Computed values

DFT-PBEsol predicts that orthorhombic Mg₃NbO₄ (space group Cmmm, #65) (remark: doubtful: the cells may be in different spin or electronic states, so their differences needn't come from the stated change) has a bulk elastic modulus of 177 GPa. LAK gives rhombohedral SrSnZr₂O₆ (space group R3, #146) (under an applied pressure of 8 GPa) a me* of 0.81 m₀. rVV10 predicts that triclinic C₂₀F₁₈N₄ (space group P1̄, #2) (remark: without LO-TO splitting) has a maximum zone-center phonon frequency (no LO-TO splitting) of 1638 cm^-1. DFT-PBEsol gives tetragonal AlBN₂ (space group P4̄m2, #115) (ε_biax = +3% in the (110) plane) a me* of 0.42 m₀. DFT (LDA) predicts that HgTlN3O6 (space group R3) has a theoretical band gap of 1.4 eV. rSCAN predicts that tetragonal AgGaSe₂ (space group P4₂/m, #84) has an enthalpy of formation of -0.5 eV per atom. Experimentally, AgGaSe2 (I-42d) has a formation enthalpy of -239.4 kJ/mol (298 K, EMF). HSEsol predicts that orthorhombic Na₂FeBr₄ (space group Cmmm, #65) (uud spin arrangement) has a net magnetic moment μ of 0.2 μB per atom. DFT (r2SCAN) predicts that orthorhombic TaRh₂ (space group Cmmm, #65) (ε_biax = +0.75% in the (100) plane) has an atomic volume of 15 Å³/atom. revM11 gives orthorhombic ordered PbS₀.₇₅Te₀.₂₅ (space group Cmmm, #65) a theoretical band gap of 4.5 eV. MS0 gives Sc3GeN2 (space group P63/mmc) (at 6 GPa) an atomic volume of 14 Å³/atom. MACE-MPA-0 (machine-learned potential) predicts that P2O3 (space group R3m) (remark: doubtful: it includes the strain energy of another functional's geometry) has an enthalpy of formation of -1.7 eV per atom. Measurements on P4O6 (P21/m) find a formation enthalpy of -1640.1 kJ/mol, or -1.6998 eV/atom (298 K). hybrid DFT (HSE06) gives cubic Hf₄BO₃ (space group Pm3̄m, #221) (remark: doubtful: it includes the strain energy of another functional's geometry) an enthalpy of formation of -1.9 eV per atom. DFT-PBEsol predicts that tetragonal Sr₅Bi₂OS (space group P4/mmm, #123) has a directionally averaged hole effective mass (harmonic mean) of 0.166 m₀, a GH of 27.92 GPa, a Hill-averaged Young's modulus of 68.69 GPa, a second-order elastic constant C11 of 85.80 GPa and a second-order elastic constant C12 of 18.78 GPa. HSE06+D3(BJ) gives monoclinic Ti₂AsPSe₈ (space group C2/m, #12) (ε_biax = -3.6% in the (001) plane) a theoretical band gap of 0.0 eV. rMS-RPBEl predicts that cubic IrRu₃ (space group Pm3̄m, #221) has an atomic volume of 14 Å³/atom. PET-OMAD-S (machine-learned potential) gives hexagonal PtAg₁₅ (space group P6̄m2, #187) a bulk elastic modulus of 122 GPa. HSE03 gives monoclinic TlFeSe₂ (space group C2/m, #12) (under uniaxial strain of -3% in the [010] direction, other dimensions fixed) (remark: not the ground state; doubtful) a theoretical band gap of 0.0 eV. Experimentally, unstrained TlFeSe2 (C2/m) has a band gap of 0.68 eV (electrical conductivity vs temperature). GW (G₀W₀@r2SCAN) predicts that orthorhombic ordered GeSe₀.₂₅Te₀.₇₅ (space group Pmc2₁, #26) (+3% biaxial strain in (001), no Poisson relaxation) has a theoretical band gap of 0.8 eV. HSE06+D3(BJ) gives triclinic C₁₇H₁₀N₅O₈S₄ (space group P1̄, #2) (remark: doubtful: it includes the strain energy of another functional's geometry) an enthalpy of formation of -0.1 eV per atom. DFT (r2SCAN) predicts that tetragonal Pd₆NiAl (space group P4/mmm, #123) has an enthalpy of formation of -0.3 eV per atom. DFT-PBEsol gives tetragonal LuPt₃Ge (space group P4mm, #99) an enthalpy of formation of -0.9 eV per atom. DFT-PBEsol gives Ti6CSe2 (space group C2/m) (-3.6% biaxial strain in the (001) plane) an atomic volume of 14 Å³/atom. M08-HX predicts that orthorhombic BaSrHfS₄ (space group Cmmm, #65) (ε_biax = +0.5% in the (001) plane) has a theoretical band gap of 4.0 eV. DFT (LDA) gives GeTa4C4Sn (space group I-4) a theoretical band gap of 0.0 eV.